DFT (PBEsol) gives Li4ZrTiSi2O10 (space group P4mm) (-2.4% biaxial strain in the (001) plane) a strain component in the direction normal to (001) of 3.404 %.

DFT (PBE) predicts that SnZnNiCo (space group P4mm) (ε_biax = -1.2% in the (001) plane) has a strain component in the direction normal to (001) of 1.431 %.

DFT (PBE) predicts that AlAg₂Li (space group P4/mmm) (ε_biax = +1.5% in the (001) plane) has a strain component in the direction normal to (001) of -1.049 %.

DFT (PBEsol) gives Ti₂ZrBa₃O₉ (space group P4mm) (ε_biax = +1.5% in the (001) plane) a strain component in the direction normal to (001) of -1.237 %.

DFT (PBEsol) gives Ga₄NPAs₂ (space group I4̄) (ε_biax = +1% in the (001) plane) a strain component in the direction normal to (001) of -1.019 %.

DFT (PBE) predicts that NbP (space group I4₁md) (ε_biax = +1% in the (001) plane) has a strain component in the direction normal to (001) of -1.110 %.

DFT (PBE) predicts that SnTiBa₂O₆ (space group P4mm) (ε_biax = -0.5% in the (001) plane) has a strain component in the direction normal to (001) of 0.465 %.

DFT (PBEsol) predicts that ZrHfN₂ (space group P4/mmm) (ε_biax = +3% in the (001) plane) has a strain component in the direction normal to (001) of -1.026 %.

DFT-LDA gives Ni₃Pt₂Co₃ (space group P4̄m2) (ε_biax = -0.8% in the (001) plane) a strain component in the direction normal to (001) of 0.917 %.

DFT (PBEsol) predicts that Sn₄PbSeTe₄ (space group I4/mmm) (ε_biax = -1% in the (001) plane) has a strain component in the direction normal to (001) of 0.102 %.

r2SCAN meta-GGA gives Ru₆NbAl (space group P4/mmm) (ε_biax = +1.2% in the (001) plane) a strain component in the direction normal to (001) of -1.645 %.

r2SCAN meta-GGA gives Sn₂HfBa₃O₉ (space group P4/mmm) (ε_biax = -1% in the (001) plane) a strain component in the direction normal to (001) of 0.609 %.